DFT results

PBEsol gives BaRu₂AsP [I4mm] a volume of 20.0 Å3/atom.

r2SCAN+D3(BJ) predicts that monoclinic tetrathiafulvalene (C₆H₄S₄) (at 2 GPa) (remark: without LO-TO splitting) has a highest phonon wavenumber at q = 0 (without LO–TO splitting) of 3241 cm^-1.

PBEsol predicts that TaRuCoGa intermetallic [F4̄3m] (ε_biax = +1% in the (111) plane) has a volume of 13.8 Å3/atom.

HSE06 predicts that barium aluminum niobate (Ba₂AlNbO₆) [Fm3̄m] (+2% biaxial (111) strain at constant perpendicular cell length) has a mean nearest-neighbour (NN) spacing of 2.174 Å, a shortest Ba–X distance (X in the first shell) of 2.824 Å and a longest Ba bond length in the first coordination shell of 2.866 Å.